Computed values

gaseous GaCl3(OMe2), name: trichloro(dimethyl ether)gallium by binary-encounter-Bethe (BEB) theory on Hartree-Fock orbitals with an ωB97M-V threshold (remark: not checked against measurements) → total electron-impact ionization cross section at 100 eV 17.8 Å², total electron-impact ionization cross section at 200 eV 14.3 Å², total electron-impact ionization cross section at 500 eV 8.61 Å², total electron-impact ionization cross section at 1000 eV 5.31 Å²
gaseous LaFCl2, name: dichlorofluorolanthanum by binary-encounter-Bethe (BEB) theory on Hartree-Fock orbitals with an ωB97M-V threshold (remark: not checked against measurements; Hartree-Fock's electronic state may differ from DFT's) → total electron-impact ionization cross section at 100 eV 11.5 Å², total electron-impact ionization cross section at 200 eV 9.18 Å², total electron-impact ionization cross section at 500 eV 5.42 Å², total electron-impact ionization cross section at 1000 eV 3.29 Å²
gaseous RuO3, name: ruthenium trioxide by binary-encounter-Bethe (BEB) theory on Hartree-Fock orbitals with an ωB97M-V threshold (remark: not checked against measurements; Hartree-Fock's electronic state may differ from DFT's) → total electron-impact ionization cross section at 100 eV 7.37 Å², total electron-impact ionization cross section at 200 eV 6.55 Å², total electron-impact ionization cross section at 500 eV 4.22 Å², total electron-impact ionization cross section at 1000 eV 2.66 Å²
gaseous ZnCl(OAc), name: (acetato)chlorozinc by binary-encounter-Bethe (BEB) theory on Hartree-Fock orbitals with an ωB97M-V threshold (remark: not checked against measurements) → total electron-impact ionization cross section at 100 eV 12.1 Å², total electron-impact ionization cross section at 200 eV 10.3 Å², total electron-impact ionization cross section at 500 eV 6.52 Å², total electron-impact ionization cross section at 1000 eV 4.11 Å²
gaseous PH3, name: phosphine by binary-encounter-Bethe (BEB) theory on Hartree-Fock orbitals with an ωB97M-V threshold (remark: not checked against measurements) → total electron-impact ionization cross section at 100 eV 4.47 Å², total electron-impact ionization cross section at 200 eV 3.30 Å², total electron-impact ionization cross section at 500 eV 1.83 Å², total electron-impact ionization cross section at 1000 eV 1.08 Å²
gaseous c-C4H6F2, name: 1,1-difluorocyclobutane by binary-encounter-Bethe (BEB) theory on Hartree-Fock orbitals with an ωB97M-V threshold (remark: not checked against measurements) → total electron-impact ionization cross section at 100 eV 10.3 Å², total electron-impact ionization cross section at 200 eV 8.83 Å², total electron-impact ionization cross section at 500 eV 5.49 Å², total electron-impact ionization cross section at 1000 eV 3.41 Å²
gaseous Si(nPr)Cl3, name: trichloro(propyl)silane by binary-encounter-Bethe (BEB) theory on Hartree-Fock orbitals with an ωB97M-V threshold (remark: not checked against measurements) → total electron-impact ionization cross section at 100 eV 18.5 Å², total electron-impact ionization cross section at 200 eV 14.5 Å², total electron-impact ionization cross section at 500 eV 8.38 Å², total electron-impact ionization cross section at 1000 eV 5.04 Å²
gaseous [InCl3]2, name: indium trichloride dimer by binary-encounter-Bethe (BEB) theory on Hartree-Fock orbitals with an ωB97M-V threshold (remark: not checked against measurements) → total electron-impact ionization cross section at 100 eV 23.1 Å², total electron-impact ionization cross section at 200 eV 18.6 Å², total electron-impact ionization cross section at 500 eV 11.1 Å², total electron-impact ionization cross section at 1000 eV 6.84 Å²
gaseous Al(vinyl)Cl2, name: dichloro(vinyl)aluminium by binary-encounter-Bethe (BEB) theory on Hartree-Fock orbitals with an ωB97M-V threshold (remark: not checked against measurements) → total electron-impact ionization cross section at 100 eV 12.7 Å², total electron-impact ionization cross section at 200 eV 9.79 Å², total electron-impact ionization cross section at 500 eV 5.61 Å², total electron-impact ionization cross section at 1000 eV 3.37 Å²
gaseous AlH3(C2H4), name: (ethylene)trihydridoaluminium by binary-encounter-Bethe (BEB) theory on Hartree-Fock orbitals with an ωB97M-V threshold (remark: not checked against measurements) → total electron-impact ionization cross section at 100 eV 9.06 Å², total electron-impact ionization cross section at 200 eV 6.82 Å², total electron-impact ionization cross section at 500 eV 3.85 Å², total electron-impact ionization cross section at 1000 eV 2.30 Å²
gaseous SiH2Me2, name: dimethylsilane by binary-encounter-Bethe (BEB) theory on Hartree-Fock orbitals with an ωB97M-V threshold (remark: not checked against measurements) → total electron-impact ionization cross section at 100 eV 9.38 Å², total electron-impact ionization cross section at 200 eV 7.22 Å², total electron-impact ionization cross section at 500 eV 4.12 Å², total electron-impact ionization cross section at 1000 eV 2.47 Å²
gaseous GeCl2, name: germanium dichloride by binary-encounter-Bethe (BEB) theory on Hartree-Fock orbitals with an ωB97M-V threshold (remark: not checked against measurements) → total electron-impact ionization cross section at 100 eV 9.04 Å², total electron-impact ionization cross section at 200 eV 6.83 Å², total electron-impact ionization cross section at 500 eV 3.85 Å², total electron-impact ionization cross section at 1000 eV 2.29 Å²